1. Sr2P2S6 in P21/c, No. 14, element: P: r²SCAN-L change of ³¹P's mean shielding with volume -1.62 ppm per %, largest span Ω of the ³¹P shielding tensor 33 ppm